## PaB2O5 (I41/amd)
DFT (r2SCAN) results
V/N: 12.8 Å^3/atom

## tetragonal CsIr<sub>2</sub>P<sub>2</sub> (cesium iridium phosphide) (I4/mmm)
DFT (r2SCAN) results
current spin polarization P (majority minus minority): 0.0 %

## tetragonal Mg<sub>4</sub>Co<sub>2</sub>GeO<sub>8</sub> (P4/nmm)
r2SCAN+U results
degree of spin polarisation of a current flowing in the best direction: 0.0 %
maximum altermagnetic spin splitting: 0.00 eV
average altermagnetic spin splitting: 0.000 eV
energy of the lowest non-altermagnetic order relative to the lowest altermagnetic order: -0.4 meV per magnetic atom

## KSmPdO3 (C2/m)
hybrid DFT (HSE06) results
remark: 4f levels left out
theoretical band-gap energy: 2.46 eV

## orthorhombic RhOsO<sub>4</sub> (rhodium osmium oxide) (Cmmm)
DFT (r2SCAN) results
V/N: 10.6 Å^3/atom

## orthorhombic Cr2Mo3O12 (Pbcn)
r2SCAN+U results
G-modulus: 34.1 GPa
Young's modulus (Y): 81 GPa

## rhombohedral AgAcSe<sub>2</sub> (silver actinium selenide) (R-3m)
r2SCAN+rVV10 results
net magnetization: 0.00 μB/atom

## cubic Sc-Os-Pd compound Sc<sub>2</sub>OsPd (Fm-3m)
DFT (r2SCAN) results
E<sub>form</sub>: -0.72 eV atom⁻¹

## hexagonal lead tetrafluoride (P6<sub>2</sub>)
hybrid DFT (HSE06) results
theoretical smallest direct band-gap energy E<sub>g</sub>,dir: 3.18 eV

## Y2RuIrGa2 (Pmc21)
DFT (PBE) results
V/N: 19.2 Å^3/atom

## elpasolite Cs<sub>2</sub>NaCeBr<sub>6</sub>
DFT (r2SCAN) results
net magnetization: 0.10 μB/atom

## monoclinic Ni-Zn-Ga compound NiZn<sub>11</sub>Ga<sub>2</sub> (C2/m)
DFT (r2SCAN) results
density: 7.50 g/cm^3
cohesive energy of the solid: 1.91 eV atom⁻¹
electronic density of states at the Fermi level N(E<sub>F</sub>): 0.245 per eV per atom

## tetragonal ZrCuSi<sub>2</sub> (zirconium copper silicide) (P4/nmm)
DFT (r2SCAN) results
incompressibility: 137 GPa

## orthorhombic EuIBr (Pnma)
r2SCAN+rVV10 results
largest site-resolved magnetic moment: 6.92 μB
magnetisation μ<sub>0M</sub>: 0.85 T
magnetic energy difference ΔE = E<sub>other</sub> − E<sub>FM</sub> (lowest-energy other order): 2 meV per magnetic atom

## monoclinic Be<sub>3</sub>OF<sub>4</sub> (P2/m)
DFT (r2SCAN) results
E<sub>form</sub>: -3.34 eV atom⁻¹

## monoclinic BeB<sub>3</sub>O<sub>5</sub>F (Pc)
DFT (r2SCAN) results
theoretical smallest direct band-gap energy E<sub>g</sub>,dir: 8.78 eV

## NbVF6 (Fm-3m)
DFT (r2SCAN) results
net magnetization: 0.00 μB/atom

## orthorhombic MnFeNiH<sub>3</sub> (manganese iron nickel hydride) (Cmmm)
DFT (r2SCAN) results
largest site-resolved magnetic moment: 2.85 μB
magnetisation μ<sub>0M</sub>: 1.78 T
abs((N_↑ − N_↓)/(N_↑ + N_↓)) at E<sub>F</sub>: 38 %
magnetic energy difference ΔE = E<sub>other</sub> − E<sub>FM</sub> (lowest-energy other order): 62 meV per magnetic atom

## hexagonal SrP (strontium phosphide) (P-62m)
r2SCAN+rVV10 results
net magnetization: 0.00 μB/atom

## α-manganese molybdate
r2SCAN+U results
net magnetization: 0.00 μB/atom

## BaSO4 (Imma)
hybrid DFT (HSE06) results
theoretical band-gap energy: 7.17 eV

## tetragonal NaNiF<sub>4</sub> (sodium nickel fluoride) (I4/mcm)
r2SCAN+U results
remark: the magnetic order is undecided
largest site-resolved magnetic moment: 0.97 μB
magnetisation μ<sub>0M</sub>: 0.17 T
magnetic energy difference ΔE = E<sub>other</sub> − E<sub>FM</sub> (lowest-energy other order): 0.0 meV per magnetic atom

## rhombohedral ordered CaZr<sub>0.5</sub>Ti<sub>0.5</sub>O<sub>3</sub> (R3)
r2SCANh results
net magnetization: 0.00 μB/atom

## VCl3 (R-3)
r2SCAN+rVV10 results
E<sub>form</sub>: -1.69 eV atom⁻¹
experimental value: formation enthalpy -137 kcal/mol (BiI3 type)

## hexagonal CsTaO<sub>2</sub>Cl<sub>2</sub> (P-62m)
PET-OMAD, quasi-harmonic to first order (on a structure that the potential relaxed and DFT didn't) results
α<sub>L</sub> (directional avg., 300 K, ML potential): 15.9 ppm/°C
Grüneisen parameter γ at room temperature (MLIP): 0.63
axial thermal expansivity along a at room temperature using a machine-learned force field: 19.8 ppm/°C
linear thermal expansion coefficient along the b axis at room temperature from a machine-learned potential: 19.8 ppm/°C
linear thermal expansion coefficient α<sub>c</sub> at room temperature calculated with a machine learning interatomic potential: 8.3 ppm/°C

## Tl3AsS4 (I-43m)
DFT (PBE) results
density: 5.69 g/cm^3
cohesive energy of the solid: 2.92 eV atom⁻¹
experimental value: Tl3AsS4 (Pnma): density 6.2 g/cm³

## 2H-lead iodide
DFT (r2SCAN) results
E<sub>form</sub>: -0.77 eV atom⁻¹
experimental value: formation enthalpy -175.5 kJ/mol (trigonal, 298 K)

## tetragonal BaCoS<sub>2</sub>, double counting: following, kelvin: 600
PBEsol+DMFT at 600 K, paramagnetic results
DMFT-calculated electronic gap of the paramagnet: 1.5 eV
largest long-lived local moment of the paramagnet along a single axis from dynamical mean-field theory: 2.7 μB
largest instantaneous local magnetic moment along one axis from DMFT: 2.80 μB

## elpasolite Cs<sub>2</sub>KVF<sub>6</sub>
r2SCAN+U results
remark: the magnetic order is undecided
net magnetization: 0.20 μB/atom

## triclinic Hf<sub>7</sub>O<sub>8</sub>N<sub>4</sub> (P1)
r2SCAN+rVV10 results
E<sub>form</sub>: -3.13 eV atom⁻¹

## monoclinic titanium(III) oxyfluoride (C2/m), double counting: following, kelvin: 600
PBEsol+DMFT at 600 K results
percentage of magnetic-ion-derived states at the poorer edge of the DMFT gap E<sub>g</sub>, reported as 0 if E<sub>g</sub> is zero or set by a wide band: 0.0 %

## scheelite-type yttrium orthovanadate
DFT (r2SCAN) results
E<sub>form</sub>: -3.27 eV atom⁻¹